1. triclinic C12H13NO3RuSi (P-1): r2SCAN+rVV10 calculated VBM–CBM gap 2.73 eV
2. trigonal TmAgTe2 (P-3m1): HSE06 (remark: 4f levels left out) calculated VBM–CBM gap 1.18 eV
3. cubic Li2AgBi (F-43m): HSE06 calculated VBM–CBM gap 0.00 eV
4. Li2MgPt2O6 (C2/m): r2SCAN calculated VBM–CBM gap 2.43 eV
5. Ca8In2Ge (C2/m): r2SCAN calculated VBM–CBM gap 0.00 eV
6. YAgSe2 (P-3m1): HSE06 calculated VBM–CBM gap 1.94 eV
7. triclinic C7H12Li2O11S (P-1): HSE06 calculated VBM–CBM gap 3.74 eV
8. ZrH2Po (R3m): HSE06 calculated VBM–CBM gap 0.44 eV
9. monoclinic C5H7N2O3PZn (P2_1/c): HSE06 calculated VBM–CBM gap 4.03 eV
10. orthorhombic Ni2SbTe (Pbcm): r2SCAN calculated VBM–CBM gap 0.00 eV
11. cubic Ba2Au6GaSi (Fm-3m): r2SCAN calculated VBM–CBM gap 0.00 eV
12. monoclinic Rb2PbPuBr8 (P2/m): HSE06 calculated VBM–CBM gap 1.09 eV
13. cubic Mn4GaSe8 (F-43m): HSE06 calculated VBM–CBM gap 0.00 eV
14. monoclinic C10H12Br4O (P2_1): HSE06 calculated VBM–CBM gap 4.45 eV
15. rhombohedral Na3Y3NpTe8 (R-3m): HSE06 calculated VBM–CBM gap 1.30 eV
16. rhombohedral Ag3Sn3Se8 (R-3m): HSE06 calculated VBM–CBM gap 0.00 eV